Simulation summary

When NiPtBi in P-3m1 is calculated with r2SCAN+rVV10, the d(log moment)/d(log volume) is 0.85 and the bulk modulus −V(∂P/∂V) is 62.1 GPa.
We ran r2SCAN shifted to the HSE06 gap on LiEu2RuO6 in P21/c and found that its calculated E_onset − E_g is 0.03 eV, its direct absorption onset at α = 10 μm⁻¹ is 2.59 eV, its coefficient of direct absorption for 589 nm light is 0.00 per μm and its photovoltaic efficiency limit of a 0.5 μm film from direct optical transitions is 11.4 %.
We ran r2SCAN on WPd6Pt in Amm2 and found that its ω_p is 3.07 eV, its root mean square (RMS) electron velocity on the Fermi surface is 2.83 ×10⁵ m/s, its electrical resistivity times electron MFP is 17.4 ×10⁻¹⁶ Ω m², its lowest Drude plasma frequency is 2.42 eV, its largest intraband plasma frequency is 3.70 eV and its resistivity × MFP along the best axis is 12.5 ×10⁻¹⁶ Ω m².
We ran r2SCAN shifted to the HSE06 gap on Na15SnGe8P in Cmcm and found that its long-wavelength refractive index is 3.78, its ε_∞ is 14.3, its n at 589 nm is 3.80, its zero-frequency electronic birefringence Δn(0) is 0.115, its birefringence value (Δn) at λ = 589 nm is 0.760 and its direct absorption onset at α = 1 μm⁻¹ is 0.65 eV.
We ran r2SCAN on GdIr4B4 in P42/n and found that its volume per atom is 12.8 Å³ per atom.
We ran r2SCAN on Ba4LaO5 in I4 and found that its stiffness matrix element C16 is -2.5 GPa.
We ran r2SCAN+rVV10 on Sr2AgAu3Bi4 in P-4m2 and found that its electronic density of states at the Fermi level N(E_F) is 0.28 per eV per atom.
When Y2MnZnC in P4/mmm is calculated with r2SCAN, the bulk elastic modulus is 88 GPa.
We ran r2SCAN+U on TaV2O6 in P1 and found that its V_zz(Ta) is 31.6 ×10²¹ V/m², its EFG asymmetry parameter η at the Ta site is 0.55, its magnitude of e²qQ/h at the Ta site is 2420 MHz and its highest-frequency Ta NQR line is 502 MHz.
We ran r2SCAN on K2NpIr3O12 in R-3m and found that its shortest Ir–O bond length is 1.90 Å, its shortest Np–O bond length is 2.06 Å and its shortest K–O bond length is 3.06 Å.
When CrNi in P4/mmm is calculated with r2SCAN, the V_zz(Cr) is -1.31 ×10²¹ V/m², the EFG asymmetry parameter η at the Cr site is 0.00, the magnitude of e²qQ/h at the Cr site is 4.74 MHz, the highest-frequency Cr NQR line is 2.37 MHz, the V_zz(Ni) is -0.79 ×10²¹ V/m² and the EFG asymmetry parameter η at the Ni site is 0.09.
When Mo10Si5P in I422 is calculated with r2SCAN, the V_zz(P) is 4.99 ×10²¹ V/m² and the EFG asymmetry parameter η at the P site is 0.00.
When Y4TeSe3 in P63/mmc is calculated with r2SCAN+rVV10, the yttrium 4d occupation number per atom is 2.2, the tellurium 5s occupation number per atom is 1.6, the E_F-referenced center of mass of the occupied Te 5s partial DOS is -12.59 eV, the tellurium 5p occupation number per atom is 4.5, the E_F-referenced center of mass of the occupied Te 5p partial DOS is -4.21 eV and the selenium 4p occupation number per atom is 4.6.
When Er7Ni2Te2 in Imm2 is calculated with r2SCAN, the average Bader volume per Er atom is 20.7 Å^3, the average Bader volume per Ni atom is 29.8 Å^3 and the average Bader volume per Te atom is 37.1 Å^3.
We ran r2SCAN+U on TlCdUCl6 in P-31c and found that its site-projected magnetic moment of U is 2.72 μ_B.
When Bi2GaAlO6 in P21/c is calculated with r2SCAN, the stiffness matrix element C46 is 0.9 GPa.